Calculated properties

InAlSe2 in Cc; GGA-PBEsol (remark: doubtful: it relaxed to a cell whose proportions differ from the given one's by over 8%); mean electron mass: 0.27 electron masses
Li₂LaLuTe₄ in P2/m; GGA-PBEsol (remark: doubtful); mean electron mass: 0.37 electron masses
MgLuNO in Pmma; HSE; mean electron mass: 0.30 electron masses
CaMg₂NP in P4/mmm; DFT-LDA; mean electron mass: 0.06 electron masses
AcLuS3 in Cmcm; HISS; mean electron mass: 0.46 electron masses
zinc germanium dinitride in R3̄m; GGA-PBEsol; mean electron mass: 0.42 electron masses
Cs₂AcLaSe₄ in P2/m; GGA-PBEsol (remark: doubtful); mean electron mass: 0.53 electron masses
Pb₅SnTe₆ in C2/m; DFT-LDA (remark: doubtful); mean electron mass: 0.12 electron masses
Sr₂AuAs in R3m; GGA-PBEsol (remark: doubtful: the gap is so narrow that the bands may be inverted); mean electron mass: 0.38 electron masses
NaIrS₂ in P3̄m1; GGA-PBEsol; mean electron mass: 0.37 electron masses
Sr₂HfPtO₆ in C2/m; GGA-PBEsol (remark: doubtful); mean electron mass: 0.48 electron masses
VFe4AlSi2 in R-3m; GGA-PBEsol (remark: doubtful: the gap is so narrow that the bands may be inverted); mean electron mass: 1.88 electron masses
ordered Hf₀.₅Ti₀.₅Se₂ in Pmn2₁; r²SCAN (remark: doubtful); mean electron mass: 0.88 electron masses
Hg4Zn4Se3S5 in P1; DFT-LDA; mean electron mass: 0.04 electron masses
Hf₂TiGeC₄ in P3m1; GGA-PBEsol; mean electron mass: 0.48 electron masses
ordered KNa₀.₂₅Li₀.₇₅S₀.₅Se₀.₅ in Fmm2; vdW-DF-cx; mean electron mass: 0.29 electron masses